Simulation summary

Within r2SCAN+rVV10, SiMe4 adsorbed on hydroxylated monoclinic HfO2(-111), with 2.3 terminal OH, 2.3 bridging OH and 2.3 H2O per nm² (coverage 0.76 per nm², intact) is found to have a shortest bond from adsorbate C to surface Hf of 3.07 Å and a largest Si-C bond length change upon adsorption of 0.011 Å.